Relaxed structures from a DFT study of these cases:
- bulk wurtzite Al0.67Sc0.33N; ordered alloy with zigzag chains of the rarer cation, stress-free
- bulk bcc Mo; stress-free
- a shorted capacitor of wurtzite Al0.67Sc0.33N (0001) between Mo(110) electrodes; 8 cation planes thick, ordered alloy with zigzag chains of the rarer cation, bcc Mo strained to fit the film, abrupt single-domain model

They can include metastable forms, forms that only their symmetry keeps from distorting, and reference structures, such as a clean host or a free molecule. Many lattices were held, and may come from another functional. Learned potentials proposed many of the starting structures, and made any amorphous part.

A periodic stack of film and electrode (51 Al, 60 Mo, 72 N and 21 Sc atoms), relaxed in r2SCAN+rVV10 with its third lattice vector free:
204
Lattice="5.6364 0 0 -2.8182 14.7152 0 -2.5424 4.5796 31.3311" pbc="T T T"
Al -0.016 6.531 0.011
N 2.917 1.797 1.802
N 0.061 3.084 1.826
N 3.047 11.633 1.81
N 0.201 12.848 1.79
N 0.111 6.63 1.88
N 2.921 7.953 1.859
N -0.087 9.762 2.043
N 2.681 14.722 2.047
N 2.638 4.857 2.077
Sc 2.023 9.799 2.288
Sc -0.839 14.659 2.257
Sc -0.907 4.881 2.365
Al -0.923 8.089 2.447
Al 1.947 13.016 2.445
Al 4.672 1.661 2.474
Al 1.84 3.186 2.468
Al 1.871 6.545 2.497
Al -0.849 11.451 2.46
N 4.608 1.759 4.338
N 1.778 3.065 4.335
N -0.996 7.994 4.33
N -0.963 11.558 4.326
N 1.849 12.899 4.316
N 1.814 6.652 4.367
N -0.75 14.669 4.445
N -0.789 4.871 4.52
N 2.086 9.786 4.467
Sc 0.002 9.767 4.817
Sc -2.831 14.694 4.809
Al 2.834 1.627 4.931
Sc 2.759 4.855 4.853
Al 0.027 6.546 4.943
Al 2.864 8.107 4.93
Al 2.888 11.452 4.922
Al 0.064 13.012 4.918
Al 0.01 3.195 4.951
N 2.915 1.734 6.812
N 0.098 3.098 6.824
N 0.104 6.646 6.821
N 2.929 8.009 6.814
N 2.945 11.558 6.801
N 0.125 12.913 6.798
N 2.692 4.866 7.009
N -0.098 9.777 6.992
N -2.925 14.689 6.979
Al 4.702 1.643 7.411
Al 1.881 3.185 7.422
Sc -0.86 4.875 7.359
Al 1.889 6.556 7.41
Al -0.923 8.102 7.41
Sc 1.981 9.786 7.357
Al -0.909 11.46 7.399
Al 1.904 13.008 7.398
Sc -0.85 14.674 7.362
N 4.628 1.747 9.29
N 1.809 3.088 9.298
N 1.814 6.655 9.288
N -1.001 7.998 9.288
N -0.995 11.564 9.279
N 1.821 12.906 9.276
N -0.778 4.873 9.53
N 2.054 9.782 9.53
N -0.771 14.682 9.525
Sc 2.756 4.873 9.835
Sc -0.054 9.779 9.821
Sc -2.873 14.685 9.831
Al 2.859 1.661 9.917
Al 0.037 3.178 9.916
Al 0.043 6.566 9.911
Al 2.864 8.079 9.907
Al 2.87 11.482 9.903
Al 0.051 12.99 9.906
N 2.944 1.769 11.793
N 0.125 3.071 11.794
N 0.129 6.673 11.785
N 2.948 7.964 11.781
N -2.682 11.594 11.778
N 0.138 12.883 11.779
N 2.678 4.872 11.998
N -0.133 9.775 11.978
N -2.949 14.687 11.98
Sc -0.844 4.876 12.249
Sc 1.989 9.779 12.208
Sc -0.841 14.681 12.243
Al 1.891 3.188 12.425
Al 1.889 6.556 12.425
Al -0.925 8.09 12.408
Al -0.916 11.464 12.401
Al 1.898 13.009 12.413
Al -3.743 16.363 12.419
N 1.827 3.083 14.319
N 1.814 6.664 14.323
N -0.995 7.989 14.297
N 2.091 9.774 14.302
N -0.982 11.564 14.286
N 1.827 12.91 14.305
N -0.75 14.684 14.349
N -3.805 16.458 14.307
N -0.752 4.879 14.358
Sc 0.037 9.773 14.718
Sc 2.823 4.877 14.776
Al -2.781 11.419 14.834
Sc -2.796 14.683 14.792
Al 0.024 3.23 14.872
Al 0.017 6.524 14.892
Al 2.855 8.14 14.866
Al 0.027 13.038 14.869
Al 0.04 16.32 14.879
N -2.773 11.421 16.722
N 0.018 3.226 16.765
N 0.003 6.543 16.817
N 2.865 8.143 16.784
N 0.024 13.023 16.778
N 0.062 16.32 16.789
N 2.785 4.883 16.932
N 0.067 9.77 16.858
N -2.783 14.674 16.974
Al 1.886 3.197 17.342
Al 1.991 9.805 17.308
Al -0.925 11.384 17.323
Al 1.879 13.006 17.349
Al -0.859 14.67 17.345
Al -0.903 4.87 17.358
Al 1.86 6.565 17.359
Al -0.922 8.172 17.381
Al -3.706 16.344 17.386
Mo -2.698 14.698 19.589
Mo 2.102 4.871 19.715
Mo 0.148 7.249 19.871
Mo 2.96 7.418 19.887
Mo 0.98 9.812 19.857
Mo -1.785 9.875 19.881
Mo 2.02 12.188 19.927
Mo -0.796 12.304 19.911
Mo 0.115 14.728 19.936
Mo -1.778 17.186 19.897
Mo 1.047 17.183 19.945
Mo -0.775 4.865 20.048
Mo 2.011 8.574 22.031
Mo 0.124 11.016 22.05
Mo -1.766 13.484 22.036
Mo 1.104 13.497 22.044
Mo -3.619 15.93 22.028
Mo -0.863 15.912 22.021
Mo 0.165 3.674 22.094
Mo 2.926 3.662 22.072
Mo -1.78 6.128 22.068
Mo 1.116 6.12 22.058
Mo -0.786 8.557 22.063
Mo -2.674 11.003 22.058
Mo -0.794 4.898 24.29
Mo 2.013 4.899 24.312
Mo -2.661 7.343 24.309
Mo 0.146 7.342 24.288
Mo -1.726 9.8 24.298
Mo 1.107 9.8 24.288
Mo -0.818 12.248 24.266
Mo 1.998 12.241 24.267
Mo -2.701 14.701 24.258
Mo 0.113 14.7 24.257
Mo -1.763 17.146 24.3
Mo 1.033 17.159 24.258
Mo 1.026 13.473 26.439
Mo -3.714 15.935 26.442
Mo 1.096 6.115 26.535
Mo 2.085 8.552 26.545
Mo -2.628 11.037 26.527
Mo 0.205 11.018 26.5
Mo -1.784 13.467 26.462
Mo -0.878 15.916 26.541
Mo -2.743 18.348 26.512
Mo 0.101 18.372 26.502
Mo -1.7 6.113 26.556
Mo -0.736 8.593 26.553
Mo 1.925 4.987 28.606
Mo -0.68 12.181 28.63
Mo -3.052 14.902 28.555
Mo -0.825 4.702 28.743
Mo -2.454 7.249 28.729
Mo 1.359 9.749 28.673
Mo -1.718 9.855 28.745
Mo -1.795 17.141 28.692
Mo 0.196 7.377 28.777
Mo -3.614 12.416 28.756
Mo -0.224 14.494 28.844
Mo 0.821 17.129 28.824
N 1.894 6.429 30.431
N -3.424 16.199 30.406
N -0.973 7.575 30.592
N -0.813 11.219 30.622
N -0.619 17.494 30.585
N -3.536 12.561 30.819
N -3.439 9.496 30.96
N -0.385 14.392 31.058
N -3.349 19.244 31.083
Sc 3.042 4.641 31.194
Sc 0.106 9.415 31.228
Sc -2.494 14.326 31.18
Al 0.189 6.213 31.278
Al -2.69 7.819 31.317
Al 0.315 12.651 31.305
Al 0.415 16.055 31.298
Al -2.441 17.623 31.268

A periodic stack of film and electrode (51 Al, 60 Mo, 72 N and 21 Sc atoms), relaxed in r2SCAN+rVV10 with its third lattice vector free:
204
Lattice="5.6364 0 0 -2.8182 14.7152 0 1.1532 -4.7703 31.292" pbc="T T T"
Al 2.747 11.562 0.01
Al -0.046 13.09 0.025
Al 5.576 0.013 0.132
Al 2.682 4.92 0.074
Al -0.123 9.921 0.122
N 2.88 1.871 1.821
N 0.046 3.124 1.817
N 0.024 6.755 1.807
N 2.865 8.056 1.791
N 2.817 11.627 1.89
N 0.037 12.959 1.906
N 5.396 0.037 2.024
N 2.543 4.936 1.983
N -0.222 9.854 2.013
Sc 4.677 4.946 2.249
Sc 1.892 0.049 2.314
Al 1.792 6.628 2.415
Al -1.014 8.171 2.438
Sc 1.876 9.833 2.353
Al 4.629 1.723 2.463
Al 1.798 3.264 2.454
Al -1.027 11.531 2.464
Al 1.796 13.073 2.497
N 4.55 1.825 4.33
N 1.731 3.167 4.323
N 1.732 6.732 4.296
N -1.092 8.076 4.313
N -1.083 11.619 4.343
N -0.863 4.948 4.449
N 1.745 12.987 4.366
N 1.966 0.046 4.499
N 1.958 9.848 4.505
Sc 2.7 4.951 4.838
Sc 5.524 0.052 4.871
Al 2.77 1.723 4.936
Al -0.054 3.283 4.921
Al -0.053 6.617 4.903
Al 2.767 8.169 4.931
Sc -0.125 9.846 4.874
Al 2.773 11.526 4.945
Al -0.049 13.08 4.935
N 2.846 1.83 6.812
N 0.025 3.179 6.804
N 0.024 6.722 6.788
N 2.843 8.068 6.807
N 2.845 11.627 6.824
N 0.025 12.978 6.815
N 5.435 0.05 7.012
N 2.615 4.95 6.987
N -0.204 9.849 7.018
Sc 1.891 0.047 7.346
Al 4.623 1.734 7.422
Al 1.804 3.273 7.42
Sc 4.697 4.95 7.352
Al 1.8 6.625 7.413
Al -1.014 8.161 7.418
Sc 1.888 9.849 7.355
Al -1.011 11.538 7.43
Al 1.805 13.079 7.421
N 4.547 1.832 9.299
N 1.727 3.171 9.303
N 1.719 6.726 9.291
N -1.098 8.061 9.293
N -1.086 11.639 9.308
N 1.729 12.981 9.298
N 1.967 0.049 9.485
N -0.865 4.946 9.5
N 1.962 9.854 9.505
Sc 5.514 0.049 9.822
Sc 2.682 4.951 9.847
Sc -0.137 9.848 9.823
Al 2.771 1.726 9.917
Al -0.051 3.266 9.921
Al -0.055 6.627 9.914
Al 2.763 8.162 9.91
Al 2.769 11.545 9.912
Al -0.045 13.086 9.917
N 2.851 -1.722 11.794
N 2.847 1.821 11.796
N 0.023 3.162 11.799
N 0.018 6.729 11.786
N 2.836 8.061 11.783
N 2.846 11.65 11.787
N 5.44 0.051 11.969
N 2.6 4.951 12.006
N -0.215 9.848 11.978
Sc 1.878 0.049 12.349
Sc 4.702 4.946 12.325
Sc 1.888 9.858 12.288
Al 4.631 -1.62 12.408
Al 4.624 1.715 12.417
Al 1.801 3.256 12.412
Al 1.785 6.639 12.417
Al -1.028 8.162 12.402
Al -1.01 11.544 12.387
N 4.563 -1.715 14.285
N 4.55 1.806 14.298
N 1.727 3.149 14.285
N 1.687 6.752 14.294
N -1.118 8.055 14.277
N -1.074 11.644 14.255
N 1.976 9.864 14.43
N 1.959 0.05 14.524
N 4.78 4.938 14.472
Sc -0.12 9.844 14.749
Sc 2.671 4.957 14.767
Al 2.779 -1.645 14.897
Sc 5.513 0.044 14.89
Al 2.778 1.735 14.929
Al -0.048 3.26 14.899
Al -0.087 6.627 14.922
Al 2.748 8.182 14.892
Al 2.788 11.538 14.864
N 2.89 11.63 16.734
N 2.875 -1.774 16.766
N 2.879 1.858 16.82
N 0.032 3.147 16.773
N -0.051 6.735 16.821
N 2.806 8.075 16.788
N 2.532 4.962 16.861
N -0.189 9.832 16.861
N 5.437 0.029 17.078
Sc 1.88 9.881 17.316
Al 4.655 -1.679 17.411
Sc 1.938 0.024 17.363
Al 1.804 3.303 17.4
Sc 4.625 4.914 17.351
Al 1.745 6.611 17.377
Al -1.052 8.236 17.411
Al -0.965 11.47 17.383
Al 4.658 1.728 17.457
Mo 5.272 -0.02 19.679
Mo 3.39 2.447 19.93
Mo 0.57 2.537 19.928
Mo 1.642 4.94 19.854
Mo 1.482 -2.382 20.039
Mo 4.304 -2.432 20.042
Mo -0.246 7.293 19.957
Mo 2.554 7.435 19.962
Mo 0.533 9.867 19.983
Mo 2.463 -0.006 20.111
Mo 4.391 4.902 20.127
Mo 3.451 9.873 20.051
Mo 1.491 1.235 22.1
Mo 4.37 1.251 22.114
Mo -0.304 3.697 22.123
Mo 2.46 3.694 22.118
Mo 0.639 6.169 22.142
Mo 0.563 -1.207 22.183
Mo 3.428 -1.202 22.171
Mo 3.422 6.171 22.152
Mo -1.261 8.61 22.172
Mo 1.549 8.62 22.156
Mo 2.468 11.046 22.181
Mo -0.339 11.055 22.209
Mo 3.425 2.472 24.317
Mo 1.531 -2.435 24.419
Mo 4.359 -2.438 24.429
Mo 2.47 0.016 24.379
Mo 5.295 0.018 24.354
Mo 0.608 2.474 24.353
Mo 1.555 4.937 24.366
Mo 4.362 4.932 24.358
Mo -0.324 7.387 24.392
Mo 2.476 7.386 24.403
Mo 0.597 9.829 24.395
Mo 3.422 9.828 24.432
Mo 1.536 1.249 26.53
Mo 4.353 1.232 26.538
Mo -0.352 3.707 26.536
Mo 5.259 -3.652 26.644
Mo 3.434 -1.176 26.629
Mo 2.48 3.715 26.575
Mo 0.593 6.13 26.633
Mo 3.449 6.158 26.623
Mo -1.286 8.615 26.621
Mo 1.537 8.594 26.639
Mo 2.468 -3.653 26.688
Mo 0.643 -1.199 26.668
Mo 0.475 2.546 28.637
Mo 3.394 2.392 28.665
Mo 1.565 -2.441 28.813
Mo 4.504 -2.366 28.828
Mo 2.568 -0.018 28.81
Mo 1.656 4.856 28.77
Mo -0.209 7.31 28.808
Mo 2.479 7.43 28.752
Mo 3.312 9.813 28.815
Mo 5.467 0.138 28.866
Mo 4.2 4.839 28.909
Mo 0.444 9.812 28.878
N 5.851 -3.166 30.602
N 2.928 -1.485 30.597
N 0.25 3.583 30.622
N 2.967 1.72 30.742
N 2.964 8.403 30.757
N 2.942 5.118 30.931
N 0.109 6.736 30.888
N 5.71 0.15 31.129
Al 1.114 1.833 31.218
Al 3.928 3.388 31.215
N 0.161 9.962 31.165
Al 3.894 -3.112 31.272
Al 1.055 -1.487 31.258
